Simulation summary

When the (100) YSc$_{2}$N$_{3}$ surface (Pmmn, orthorhombic) (6.5 Å film) is calculated with HSE06, the calculated minimum vertical band gap is 1.965 eV.

When YNi2Cu (R-3m) is calculated with r²SCAN, the heat of formation is -0.25 eV/atom.